Calculated properties

LDA run on Cs2LaInI6 (P4/mmm) (remark: doubtful: it includes the strain energy of another functional's geometry) finished: heat of formation = -1.5 eV atom⁻¹
LDA run on Cd2HgZnTe4 (Pm, monoclinic) (remark: doubtful: the gap is so narrow that the bands may be crossed or inverted) finished: theoretical energy gap = 0.1 eV
HSE06 run on ordered Sn0.5Ge2.5Pb (Pmm2, orthorhombic), uniaxially strained by -0.75% along [001] finished: theoretical energy gap = 0.0 eV
HSE06 run on FeMg6Ge2 (P-62m, hexagonal), (11-20) biaxial strain, ε∥ = -4.5%, ε⊥ = 0 finished: total magnetic moment per atom = 0.3 μB/atom
DD-PBE0 run on C12H10Cl2HgN2O4 (P-1, triclinic), 2 GPa finished: theoretical energy gap = 4.4 eV
PBEsol run on ordered Mg0.25Zn0.75Te (P-43m, cubic) finished: volume = 29 Å3/atom
SevenNet-0 (machine-learned potential) run on Ni3CuAl3 (R3m) finished: Hill-averaged shear modulus GH = 46.51 GPa, Hill Young's modulus EH = 126.2 GPa, C11 = 206.7 GPa, C12 = 123.4 GPa, C13 = 100.2 GPa, C33 = 262.4 GPa
N12 run on LuIn2BiTe4 (P2/m, monoclinic) finished: volume = 33 Å3/atom